DFT results

| formula | space group | method | computed bandgap [eV] |
|---|---|---|---|
| TaSn3C | Pm-3m, #221 | TM | 0.0 |